PBEsol predicts that vacancies created by randomly removing Al atoms in Al3Cu2 (P-3m1) (6.0 defects per 100 lattice sites, i.e. 10% of the Al sublattice) has a typical spacing from one copper atom to the closest other copper atom of 2.68 angstrom, a typical nearest-neighbor distance from Cu to Al of 2.43 angstrom and a typical spacing from one aluminum atom to the closest other aluminum atom of 2.76 angstrom.
PBEsol predicts that random substitution of zirconium by copper in NZr (Fm-3m) (2.9 defects per 100 lattice sites, i.e. 6% of the Zr sublattice) has a typical spacing from one copper atom to the closest other copper atom of 4.42 angstrom, a typical nearest-neighbor distance from Cu to Zr of 2.81 angstrom, a typical nearest-neighbor distance from Cu to N of 2.05 angstrom, a typical spacing from one zirconium atom to the closest other zirconium atom of 3.17 angstrom, a typical nearest-neighbor distance from Zr to N of 2.25 angstrom and a typical spacing from one nitrogen atom to the closest other nitrogen atom of 3.15 angstrom.